DFT results

We ran RPBE on diffusion of the interstitial B along the coincidence interface of C54 TiSi2(001) with Si-terminated 3C-SiC(111) (matched at 3:7 surface cells, rotated by 10.7°, SiC strained by 1.6% and 1%, with a the shortest axis and c the longest) (remark: the same calculation in r2SCAN missed its lab check; an idealized interface) and found that its segregation energy referenced to the identical defect in bulk TiSi2 (negative values favor segregation) is -0.44 eV.